First-principles data

Mo1 Nb1 S4 (Cm, no. 8), isolated sheet, layer count 2 / PBE+D3(BJ) / cleavage energy Ecl: 0.62 J m⁻²